## ordered Cd0.5Zn0.5Te (R3m, no. 160), under -3% of biaxial strain in the (0001) plane ({111} on the underlying cubic axes)
DFT (PBEsol) results
lattice constant a: 4.289 Å
lattice constant c: 22.41 Å

## shcherbinaite (V2O5), substitutional Ni impurity at the vanadium site, 1 in 8
PBEsol+DMFT results
remark: doubtful: differences from other cells or methods may come from unequal k-meshes, smearings or other settings
largest lasting moment of a d shell in the paramagnet: 0.111 μB
largest instantaneous moment of a d shell: 1.216 μB

## intermetallic Ag3Sn (I4/mmm, no. 139)
HSE06 hybrid DFT results
calculated band gap: 0.00 eV
measured: Ag3Sn (Pmmn): band gap 0 eV (a metal, no gap)

## Mg4Rh2PtAu (R-3m), (10-10) surface, 6.4 Å film
HSE06 hybrid DFT results
work function: 4.03 eV

## IrPTe (P21/c), C substituting for P, 1 in 8
PET-OMat-S (machine-learned potential) results
substitution energy: 3.93 eV

## magnesium sulfide MgS (Pmmn, no. 59)
r2SCAN meta-GGA results
lattice constant a: 4.043 Å
lattice constant b: 12.43 Å
lattice constant c: 5.824 Å

## niobium tungsten chromium nitride Nb4WCr3N4 (Amm2, no. 38), neutral vacancy on the N sublattice (site 3 of 3), 24-atom cell, from the pure elements
MACE-MPA-0 (machine-learned potential) results
defect formation energy: 1.89 eV

## 5H-AlCaSi
r2SCAN meta-GGA results
density of states within about 0.4 eV of the Fermi level: 0.326 states/eV per atom

## beryllium zinc tin arsenide BeZnSn2As4 (I-42m, no. 121), (100)-oriented surface, 14.4 Å film
HSE06 hybrid DFT results
electron affinity: 4.23 eV

## Ti6PdBi (Pm-3), neutral Bi vacancy, 32-atom cell, from the pure elements
PET-MAD-S 1.6 (machine-learned potential) results
defect formation energy: 3.45 eV

## Ni3Sn2Sb (Cmcm), (100) surface, 5.9 Å film
PBEsol+DMFT results
calculated band gap: 0.00 eV

## wurtzite InAs (P63mc), Nb substituting for In, 1 in 18
r2SCAN meta-GGA results
remark: doubtful: the moment doesn't fit the electron count, so bands are partly filled on this k-mesh
net spin moment of the cell: 1.75 μB
largest spin moment on one atom: 1.160 μB

## ordered Hf0.5Ti0.5NiSi (Pmn21, no. 31)
SevenNet-0 (machine-learned potential) results
bulk modulus: 180 GPa

## intermetallic Sc3Rh4Ga (R-3m, no. 166)
r2SCAN meta-GGA results
lattice constant a: 4.457 Å
lattice constant c: 21.84 Å

## intermetallic YGa3 (Pm-3m, no. 221)
WC results
density of states within about 0.2 eV of the Fermi level: 0.407 states/eV per atom
mean Fermi velocity: 7.660 10⁵ m/s

## manganese iron germanide MnFeGe (Pnma, no. 62)
DFT (PBEsol) results
density of states within about 0.4 eV of the Fermi level: 0.585 states/eV per atom
spin polarisation near the Fermi level: -45.76 %
shear modulus (Hill average): 64.11 GPa
Young's modulus (Hill average): 171.0 GPa
largest spin moment on one atom: 2.933 μB
Poisson's ratio (Hill average): 0.334

## intermetallic V2Pt3 (I4/mmm, no. 139), neutral C interstitial, 25-atom cell
DFT (PBEsol) results
density of states within about 0.4 eV of the Fermi level: 0.790 states/eV per atom

## WTi2O6, (10-10) film, about 13 Å thick (on the ordered crystal's own axes), with Mo for the outermost Ti
LDA+U results
density of states within about 0.2 eV of the Fermi level: 0.545 states/eV per atom
largest spin moment on one atom: 0.002 μB

## Sc4GeTe3 (Cmmm, no. 65), substitutional In impurity at the Ge site, 1 in 4
HSE06 hybrid DFT results
density of states within about 0.4 eV of the Fermi level: 0.361 states/eV per atom

## hafnium copper germanide Hf2CuGe (P21/m, no. 11), (110)-oriented surface, 9.0 Å film
PET-OMat-S (machine-learned potential) results
surface energy: 2.00 J/m2

## ordered Hf0.5Zr0.5SSe (C2/m, no. 12), sheet, 2 layers
r2SCAN+rVV10 results
electron affinity: 5.19 eV

## In2ZnPdPt2Hf3 (Amm2, no. 38), (010)-oriented surface, 6.4 Å film
HSE03 results
calculated band gap: 0.00 eV

## rubidium chromium selenide RbCrSe2 (R3m, no. 160), (11-20)-oriented surface, 3.8 Å film
SCAN+rVV10 results
largest spin moment on one atom: 3.240 μB

## titanium tungsten oxide TiWO3 (C2/m, no. 12), (100)-oriented surface, 10.4 Å film
r2SCAN meta-GGA results
mean distance to the nearest neighbour: 1.973 Å
distance between the film's outermost nuclei: 10.11 Å
shortest distance between two atoms: 1.788 Å

## MgPt2Ga (P63/mmc), neutral Mg-on-Ga antisite, 32-atom cell, from the pure elements
HSE06 hybrid DFT results
remark: doubtful: it includes the strain energy of another functional's geometry
defect formation energy: 0.28 eV

## Bi2Ge3O9 (P63/m, no. 176)
DFT (PBEsol) results
energy of formation: -1.57 eV/atom

## intermetallic Co2NiAl5 (I4mm, no. 107), (100)-oriented surface, 5.9 Å film
DFT (PBEsol) results
work function: 4.62 eV

## Si2N2O (Cmc21), Rh substituting for Si, 1 in 12
r2SCAN meta-GGA results
calculated widest gap near the Fermi level: 2.683 eV
calculated gap between filled and empty levels: 1.021 eV

## palladium zinc phosphide Pd8Zn2P (P4/mmm, no. 123), neutral vacancy on the P sublattice, 44-atom cell
HSE06 hybrid DFT results
density of states within about 0.4 eV of the Fermi level: 0.503 states/eV per atom

## WAs2 (C2/m), (010) surface, 9.9 Å film
r2SCAN+SOC results
remark: doubtful: it includes the strain energy of another functional's geometry
surface energy: 1.38 J/m2

## calcium ruthenium iron phosphide CaRuFeP2 (I-4m2, no. 119), substitutional Te impurity at the P site, 1 in 10
DFT (PBEsol) results
substitution energy: 2.21 eV

## marcasite-type OsTe2, (010)-oriented surface, 12.8 Å film
HSE06 hybrid DFT results
electron affinity: 4.77 eV